Simulation summary

With r²SCAN+U, we obtain for BaV₂O₅ (space group Pmmn) a K/μ of 1.79, a longitudinal acoustic velocity of 5.14 km s⁻¹, a vt of 2.91 km s⁻¹, an average elastic wave velocity vm of 3.24 km s⁻¹, a ΘD of 395 K and a theoretical minimum κL of 1.0 W m⁻¹ K⁻¹.
Calculations on orthorhombic YFeO3 (space group Pnma) with r²SCAN+U yield a K/μ of 2.13, a longitudinal acoustic velocity of 7.45 km s⁻¹, a vt of 4.01 km s⁻¹, an average elastic wave velocity vm of 4.47 km s⁻¹, a ΘD of 593 K and a theoretical minimum κL of 1.7 W m⁻¹ K⁻¹. When YFeO3 (Pnma) is measured, the longitudinal speed of sound is 6.9 km/s (single crystal) and the transverse speed of sound is 4000 m/s.
Calculations on Na₂NiVF₇ (space group Imma) with r²SCAN+U yield a K/μ of 1.86, a longitudinal acoustic velocity of 5.68 km s⁻¹, a vt of 3.18 km s⁻¹, an average elastic wave velocity vm of 3.54 km s⁻¹, a ΘD of 454 K and a theoretical minimum κL of 1.2 W m⁻¹ K⁻¹.
Calculations on BaMg2Sn2O7 (space group I4/mmm) with r2SCAN yield a K/μ of 1.59, a longitudinal acoustic velocity of 6.88 km s⁻¹, a vt of 4.02 km s⁻¹, an average elastic wave velocity vm of 4.46 km s⁻¹, a ΘD of 575 K and a theoretical minimum κL of 1.6 W m⁻¹ K⁻¹.
With r2SCAN, we obtain for CuZnPtO4 (space group Imma) a K/μ of 3.26, a longitudinal acoustic velocity of 5.37 km s⁻¹, a vt of 2.51 km s⁻¹, an average elastic wave velocity vm of 2.82 km s⁻¹, a ΘD of 377 K and a theoretical minimum κL of 1.2 W m⁻¹ K⁻¹.
With r2SCAN, we obtain for BaZnP2O7 (space group P-1) a K/μ of 1.88, a longitudinal acoustic velocity of 4.91 km s⁻¹, a vt of 2.74 km s⁻¹, an average elastic wave velocity vm of 3.05 km s⁻¹, a ΘD of 385 K and a theoretical minimum κL of 1.0 W m⁻¹ K⁻¹.
Calculations on GdBi₂O₄Br (space group P4/mmm) with r2SCAN yield a K/μ of 1.83, a longitudinal acoustic velocity of 3.86 km s⁻¹, a vt of 2.17 km s⁻¹, an average elastic wave velocity vm of 2.42 km s⁻¹, a ΘD of 276 K and a theoretical minimum κL of 0.67 W m⁻¹ K⁻¹.
Calculations on Zr₄PSe₅ (space group C2/m) with r2SCAN (remark: metallic, and in good metals electrons carry most of the heat) yield a K/μ of 1.54, a longitudinal acoustic velocity of 4.72 km s⁻¹, a vt of 2.79 km s⁻¹, an average elastic wave velocity vm of 3.09 km s⁻¹, a ΘD of 322 K and a theoretical minimum κL of 0.70 W m⁻¹ K⁻¹.
Calculations on LaIrCuGe2 (space group I-4m2) with r2SCAN (remark: metallic, and in good metals electrons carry most of the heat) yield a K/μ of 2.87, a longitudinal acoustic velocity of 4.19 km s⁻¹, a vt of 2.04 km s⁻¹, an average elastic wave velocity vm of 2.30 km s⁻¹, a ΘD of 258 K and a theoretical minimum κL of 0.66 W m⁻¹ K⁻¹.
With r2SCAN, we obtain for SrCuAl₂ (space group Cmcm) (remark: metallic, and in good metals electrons carry most of the heat) a K/μ of 1.36, a longitudinal acoustic velocity of 5.17 km s⁻¹, a vt of 3.15 km s⁻¹, an average elastic wave velocity vm of 3.48 km s⁻¹, a ΘD of 371 K and a theoretical minimum κL of 0.82 W m⁻¹ K⁻¹.
With r2SCAN, we obtain for Fe4Zn (space group Fmmm) (remark: metallic, and in good metals electrons carry most of the heat) a K/μ of 2.45, a longitudinal acoustic velocity of 5.44 km s⁻¹, a vt of 2.80 km s⁻¹, an average elastic wave velocity vm of 3.13 km s⁻¹, a ΘD of 407 K and a theoretical minimum κL of 1.2 W m⁻¹ K⁻¹.
With r2SCAN, we obtain for hcp Tc (space group P6₃/mmc) (remark: metallic, and in good metals electrons carry most of the heat) a K/μ of 2.43, a longitudinal acoustic velocity of 6.57 km s⁻¹, a vt of 3.39 km s⁻¹, an average elastic wave velocity vm of 3.79 km s⁻¹, a ΘD of 466 K and a theoretical minimum κL of 1.3 W m⁻¹ K⁻¹. Experimentally, it has a longitudinal speed of sound of 6220 m/s (hcp, polycrystal, 298 K), a transverse speed of sound of 3270 m/s, or 3.27 km/s (hcp, polycrystal, 298 K) and a Debye temperature of 411 K (A3).